compound  space group  case  method  average distance between the defect C atom and 2 neighboring O atoms [angstrom]  net spin magnetic moment [μB]
Hf1 O2  Pca2₁  complex of a Mg dopant on a Hf site and a C dopant on an O site (Mg_Hf–C_O), net charge +2, oxygen site of coordination number 3, defect symmetry C1  r2SCAN meta-GGA  1.310  0